formula & space group & system & functional & remark & electron affinity χ [eV] \\
\hline
alluaudite-like Na$_3$In$_2$(PO$_4$)$_3$(010) & - & terminated by half a plane of Na$_2$O$_4$, with Na beneath, from the bulk band edges & r²SCAN & - & 2.93 \\
Sr$_6$HfO$_8$(210) & Fm$\bar{3}$m, #225 & terminated by Sr$_2$O$_2$ (out of Sr$_4$O$_2$), with O beneath, from the bulk band edges & HSE06 & - & 0.22 \\
KCaBr$_3$(010) & Pnma, #62 & KBr-terminated, with Br beneath, from the bulk band edges & HSE06 & - & 1.04 \\
wurtzite BAs(10$\bar{1}$0) & - & BAs-terminated, with BAs beneath, from the bulk band edges & r²SCAN & - & 3.33 \\
spinel MnSc$_2$S$_4$(111) & - & terminated by half a plane of Sc, with Mn and 3 S beneath, from the bulk band edges & HSE06 & - & 3.30 \\
β-AgCuPO$_4$(001) & - & Ag-terminated, with O beneath, from the bulk band edges & r²SCAN & - & 4.88 \\
Ba$_3$CrO$_5$(100) & I4/mcm, #140 & Ba-terminated, with 2 O beneath, from the bulk band edges & HSE06 & The ionisation energy lies outside the usual range, so it may be wrong & -0.86 \\
MnTiF$_6$(110) & Fm$\bar{3}$m, #225 & terminated by 2 F, with MnTiF$_2$ beneath, from the bulk band edges & HSE06 & - & 4.45 \\